Simulation summary

At the r²SCAN+rVV10 level, NH<sub>2</sub> on Ru(0001) precovered with 0.25 ML O in hcp sites, (2×2) cell (intact molecule, surface coverage 0.99 nm^-2) shows a net Bader charge of the adsorbate of -0.30 e, an adsorbate-induced work-function shift, Δφ of -0.42 eV and an absolute Hirshfeld spin moment of the adsorbate of 0.00 μ_B.
At the transition-state theory on rev-vdW-DF2//r²SCAN+rVV10 level, the reaction O-[C3H9Si]* + Ru(acac)2(CO)2 → O-Ru(acac)(CO)2* + [C3H9Si]acac (Ru(acac)2(CO)2 = bis(acetylacetonato)dicarbonylruthenium) at a full inhibitor layer of (dimethylamino)trimethylsilane (bound by SiMe3(NMe2) + H* → SiC3H9* + C2H7N; 2.8 per nm²), less one molecule per cell, on amorphous SiO2 with 4.1 OH per nm² (1.45 nm² cell, gas at 10 Pa) (remark: not checked against measurements; a higher saddle may lie on the way; crowded by its periodic images; one patch of a glass that a learned potential made; the slab has a lower form; with estimated vibrations) shows a log₁₀ of the net reaction rate per surface site (s⁻¹) at 150 °C, side reactions ignored of -34.7, a log₁₀ of the net reaction rate per surface site (s⁻¹) at 250 °C, side reactions ignored of -28.8 and a log₁₀ of the net reaction rate per surface site (s⁻¹) at 350 °C, side reactions ignored of -24.8.
At the harmonic transition-state theory on r²SCAN+rVV10//rev-vdW-DF2 level, the Mo(PF<sub>3</sub>)<sub>5</sub>* fragmentation step giving Mo(PF<sub>3</sub>)<sub>4</sub>* + PF<sub>3</sub>* on an Mo(110) slab (remark: the same calculation in rev-vdW-DF2 missed its lab check on barriers; only an estimate, as no saddle converged; a reactant or product has no intact minimum) shows a log10 of the reverse rate coefficient in s⁻¹ per surface site at 300 °C, for unit coverages of the reacting species of 3.8.
According to HSE06, Se<sub>N</sub> in β-silicon nitride (N site surrounded by 3 Si atoms averaging 1.74 Å away, m<sub>tot</sub>(q = +1) = 0 μB, m<sub>tot</sub>(q = 0) = 1 μB, q = 0 not in its ground-state configuration) (remark: one charge is never the lowest (negative U); from an extrapolated curve; such values missed their lab check) has a Franck–Condon shift d<sub>FC</sub> in charge state 0, from the geometry of charge state +1 of 1.24 eV and a Huang-Rhys parameter for charge state 0, from the relaxed geometry of charge state +1 of 21.
According to TASK on r²SCAN geometries, ZnO:Si (P63mc, [Si] = 2.6×10²¹ cm⁻³, 6.25% of Zn sites) (neutral dopants arranged periodically, fixed undoped r2SCAN cell, without spin-orbit interaction) (remark: not checked against measurements) has an E<sub>F</sub> relative to the CB edge (undoped host, rigid bands, equal number of added electrons) of 2.375 eV and a g(E<sub>F</sub>) of the undoped host in the rigid-band model at equal electron concentration of 4.8e+21 per eV per cm³.
At the HSE06 on r²SCAN geometries level, an O atom (bonded to 1 In and 2 Ga at 1.89 to 2.09 Å) in amorphous InGaZnO<sub>4</sub> quenched at 3 K/ps (defect-free quenched configuration #8) (remark: such values missed their lab check; a learned potential made the glass) shows a C_Q (e²qQ/h) of ¹⁷O of 4.04 MHz.
According to PBE0-D3(BJ)//ωB97X-D3(BJ), the gas-phase dissociative electron attachment e⁻ + CH2tBu → Me2C=CH2 + CH3⁻ (parent molecule: neopentyl radical) (remark: not checked against measurements) has a minimum energy thermochemically required for the reaction at 0 K of 1.00 eV.
According to scalar-relativistic ωB97M-V, a neutral Ni atom interacting with a neutral I atom in vacuum (lowest-energy state found, zero impact parameter, as a function of c.m. collision energy) (remark: not checked against measurements) has an apsis of the collision at 1 eV of 1.809 Å, an apsis of the collision at 3 eV of 1.728 Å, an apsis of the collision at 10 eV of 1.564 Å, an apsis of the collision at 30 eV of 1.353 Å, an apsis of the collision at 100 eV of 1.093 Å and an apsis of the collision at 300 eV of 0.870 Å.
According to HSE06, O interstitial near the amorphous HfO<sub>2</sub>/amorphous In<sub>3</sub>GaZn<sub>2</sub>O<sub>8</sub> interface (5.8 Å into the amorphous In3GaZn2O8 from interface 2, bonded to 1 O at charge +2, bonded to 1 Ga + 2 In + 1 Zn at charge -2, Fermi level at the VBM of amorphous In3GaZn2O8, against O2 molecules) (remark: one site in one model; includes a wider rearrangement of the stack; the defect moves or rebonds away from this site; not converged with the cell's size; not checked against measurements) has a formation energy of the defect with charge q = +2 of -1.04 eV.
According to LDA, (Ca, Ti)-codoped w-AlN with Ca on 8.33% and Ti on 8.33% of cation sites ((0001)-oriented film at -1% biaxial strain, single Al<sub>40</sub>Ca<sub>4</sub>Ti<sub>4</sub>N<sub>48</sub> special quasirandom structure) (remark: the same calculation in HSE06 missed its lab check) has a calculated bandgap (counting any defect levels) of 1.71 eV.
According to rev-vdW-DF2//r²SCAN+rVV10, the reaction Ru(tmm)(CO)3 → C7H5O3Ru* + H* (by C-H scission; Ru(tmm)(CO)3 = tricarbonyl(trimethylenemethane)ruthenium) at a full inhibitor layer of butanal (bound by butanal → C4H7O* + ½ H2; 4.0 per nm²) on clean W(110) (1.48 nm² surface unit cell) (remark: not checked against measurements; an unconfirmed saddle; the inhibitors move aside, over an unknown barrier) has a transition-state energy relative to the separated reactants of 1.99 eV, a barrier height measured from the adsorbed state of 2.32 eV and a shift of the transition-state energy by the inhibitor, inhibited less uninhibited surface, each at its best site of 6.99 eV.
According to rev-vdW-DF2, the reaction CH3C* → CH3* + C* on Sc/Si-terminated ScSi(010) (axes c < a < b) (remark: not checked against measurements; the program warned about an electronic state) has a reaction energy with each species adsorbed separately of 0.41 eV.
According to HSE06 on r²SCAN geometries, an O atom (bonded to 2 Ga and 1 Zn; 3.62 Å from the defect) at interstitial H (charge -1; as a hydroxyl; nearest metals Ga at 2.5 Å, Zn at 2.8 Å, In at 2.9 Å, Ga at 3.0 Å and Zn at 3.3 Å) in amorphous multicomponent oxide with In, Ga and Zn cations in a mole ratio of 1:1:2 (remark: such values missed their lab check; a learned potential made the glass; metals trap two of the electrons, and in HSE06 such forms are almost never as stable as charge +1; includes a lasting rearrangement of the glass) has a C_Q (e²qQ/h) of ¹⁷O of 4.03 MHz.
According to LAK on r²SCAN geometries, a Zn atom (bonded to 4 O; 3.46 Å from the defect) at an O vacancy holding one H (charge +1; as H on metal; the missing O was bonded to 1 In and 3 Zn; nearest metals Zn at 2.0 Å, Zn at 2.0 Å, In at 2.4 Å, Zn at 2.4 Å and Zn at 3.2 Å) in In-Zn-O in the amorphous phase (In:Zn at. ratio 1:3) (remark: such values missed their lab check; a learned potential made the glass) has a QCC C_Q for Zn-67 of 41.7 MHz.
According to HSE06 on r²SCAN geometries, a Zn atom (neighbours O at 1.92, 1.94 and 2.01 Å; H at 1.67 Å; nearest metal Zn at 2.98 Å; 1.67 Å from the defect) at interstitial H (charge -1; as H on metal; nearest metals Zn at 1.7 Å, Ga at 1.9 Å, Zn at 2.6 Å, Ga at 2.9 Å and In at 3.0 Å) in amorphous In-Ga-Zn oxide (In:Ga:Zn = 1:2:1) (remark: such values missed their lab check; a learned potential made the glass; usually not the lowest form at this charge; includes a lasting rearrangement of the glass; the sign means little, as η is near 1) has a QCC C_Q for Zn-67 of 19.1 MHz and an EFG tensor asymmetry of 0.92.
According to LAK on r²SCAN geometries, an In atom (bonded to 6 O; 3.35 Å from the defect) at interstitial H (charge -1; as H on metal; nearest metals Zn at 1.6 Å, Zn at 1.7 Å, In at 3.0 Å, Zn at 3.3 Å and In at 3.4 Å) in In-Zn-O in the amorphous phase (In:Zn at. ratio 2:1) (remark: such values missed their lab check, which had only other elements; a learned potential made the glass; usually not the lowest form at this charge) has a ¹¹⁵In NMR quadrupolar coupling parameter C_Q of 273 MHz.
At the r²SCAN+rVV10 level, Ta,N-codoped t-HfO<sub>2</sub> (P42/nmc) with 3.12% Ta on the cation sublattice and 1.56% N on the anion sublattice (zero pressure, one Hf<sub>31</sub>TaO<sub>63</sub>N SQS) (remark: not checked against measurements; the tetragonal cell is distorted, and is tetragonal only on average) shows a calculated bandgap (counting any defect levels) of 4.43 eV.
At the rev-vdW-DF2 level, the CH<sub>2</sub>C(O)O* fragmentation step giving CH<sub>2</sub>* + CO<sub>2</sub>* on an Cu(111) slab (remark: this method missed its lab check) shows an E<sub>a</sub> from the adsorbed reactant of 1.08 eV.
At the RPBE level, a single Mo atom adsorbed at the B step edge (triangular microfacet) of Rh(111) (remark: the same calculation in r2SCAN+rVV10 missed its lab check on barriers; the adatom is metastable, as it's lower once it enters or rearranges the surface) shows an E<sub>a</sub> for hopping on the upper terrace of 0.403 eV, a migration barrier along the step bottom, by hopping of 0.450 eV, an E<sub>a</sub> for step descent by hopping (initial state at the upper step edge) of 0.616 eV, an E<sub>ES</sub> (hopping), descent saddle relative to terrace saddle of 0.675 eV, an activation energy for step descent via the exchange mechanism, starting at the upper edge of 0.068 eV and a step-edge (Ehrlich–Schwoebel) barrier for interlayer exchange, descent saddle minus terrace saddle of 0.128 eV.
At the HSE06 level, Zn<sub>Y</sub> in yttrium aluminum nitride YAl<sub>3</sub>N<sub>4</sub> (Cm) (ordered alloy) shows a d<sub>min</sub>(Zn–N), q = +1 of 1.93 Å, a displacement of Zn from the lattice site in charge state +1 of 0.49 Å, a d<sub>min</sub>(Zn–N), q = 0 of 2.00 Å, a displacement of Zn from the lattice site in charge state 0 of 0.17 Å, a d<sub>min</sub>(Zn–N), q = -1 of 2.00 Å and a displacement of Zn from the lattice site in charge state -1 of 0.06 Å.
According to CCSD(T)//ωB97X-D3(BJ), the gas-phase ion-pair formation e⁻ + SnOI2 → SnOI⁺ (rearranged) + I⁻ + e⁻ (remark: not checked against measurements) has a minimum energy thermochemically required for the reaction at 0 K of 6.45 eV.
At the PBE0-D3(BJ) level, the gas-phase reaction GeMe3(OEt) → GeHMe3 + MeCHO shows a magnitude of the imaginary frequency at the transition state of 513 cm^-1, a d(C-H) of the breaking bond in the transition state of 1.313 Å, a d(Ge-O) of the breaking bond in the transition state of 2.292 Å and a TS Ge-H bond distance (bond being made) of 1.752 Å.
According to LAK on r²SCAN geometries, a Ga atom (bonded to 4 O; 2.80 Å from the defect) at an O vacancy holding two H (charge +2; as one H on metal and a hydroxyl; the missing O was bonded to 3 Ga; nearest metals Ga at 2.0 Å, Ga at 2.2 Å, Ga at 2.6 Å, Ga at 3.2 Å and Ga at 3.4 Å) in In-Ga-O in the amorphous phase (In:Ga at. ratio 1:5) (remark: such values missed their lab check; a learned potential made the glass) has a gallium-71 quadrupolar coupling C_Q of 10.2 MHz.
At the r2SCAN level, an O atom (bonded to 1 Ga and 2 Zn; 2.92 Å from the defect) at an O vacancy holding one H (charge +1; as H on metal; the missing O was bonded to 1 Ga and 3 Zn; nearest metals Zn at 1.8 Å, Zn at 1.9 Å, Zn at 2.3 Å, Ga at 2.8 Å and Zn at 3.3 Å) in amorphous multicomponent oxide with In, Ga and Zn cations in a mole ratio of 1:3:6 (remark: such values missed their lab check; a learned potential made the glass) shows a C_Q (e²qQ/h) of ¹⁷O of 5.08 MHz and an EFG tensor asymmetry of 0.83.
At the vdW-DF2 level, tBuNH2 adsorbed on bare NiAl(110) (intact molecule, surface coverage 1.08 nm^-2) shows a shortest N(adsorbate)-Al(surface) bond length of 2.18 Å.
According to scalar-relativistic LDA, a neutral Ag atom interacting with a neutral Ba atom in vacuum (lowest-energy state found, zero impact parameter, as a function of c.m. collision energy) (remark: not checked against measurements) has an apsis of the collision at 1000 eV of 0.727 Å and an apsis of the collision at 3000 eV of 0.526 Å.
At the r²SCAN+rVV10 level, SiF<sub>4</sub> adsorbed on chlorinated rutile TiO<sub>2</sub>(110) with 2.6 terminal and 2.6 bridging Cl per nm² (intact molecule, surface coverage 0.87 nm^-2) (remark: not checked against measurements; depends on the slab's thickness; at best metastable, as a reacted form is lower in r2SCAN+rVV10) shows a binding energy to the surface (negative if bound) of -0.76 eV.
At the PW6B95-D3(BJ)//ωB97X-D3(BJ) level, the reactant complex of the gas-phase reaction HfCp2Cl2 + B(OH)(OSiH3)2 → Hf(OB(OSiH3)2)Cp2Cl + HCl (singlet; second reactant: a molecular model of boron's hydroxyl; surface modeled: silica) (remark: not checked against measurements) shows an enthalpy minus the summed enthalpies of the isolated reactants, all at 298 K of -30.6 kJ/mol.
According to HSE06 ΔSCF, an O atom (bonded to 2 Si at 1.64 to 1.66 Å with an angle of 138°; 2.1 Å into the amorphous SiO2 from the interface) in a stack of atomistic model 2 of a layer of SiO<sub>2</sub> on top of Si<sub>3</sub>N<sub>4</sub> (remark: atoms' shifts narrowly missed their lab check; one small model of the interface) has a core-level shift (CLS) of O 1s from its mean binding energy at interior sites of the amorphous SiO<sub>2</sub> of -0.24 eV.
According to ωB97M(2)//PBE0-D3(BJ), the gas-phase reaction Ti(NMe2)3(NiPr2) → TiH(NMe2)3 + iPrN=CMe2 (remark: not checked against measurements) has a one-step activation enthalpy at 298 K of 175.8 kJ/mol.
At the ωB97M-V without VV10//ωB97X-D3(BJ) level, gaseous GeH3(SiH3) (name: (silyl)germane) shows a net dipole moment of 0.13 D.
According to HISS, an Si2=N• dangling bond near the Si<sub>3</sub>N<sub>4</sub>/polar GaN interfaces (5.5 Å into the amorphous Si3N4 from interface 1, the Ga face, (0001), of GaN against Si3N4, total charge 0, reaction: N• + H2 → N-H + H) (remark: one path at one site in one model; an end point may not be fully relaxed; the path dips below its end; not checked against measurements) has an E<sub>FS</sub> relative to neutral DB + H<sub>2</sub>(g) of 0.02 eV.